crystal & space group & system & functional & surface energy per unit area [J/m2] \\
\hline
Tl2MnCl4 & P21/m & (11-2) surface & r2SCAN+rVV10 & 0.2 \\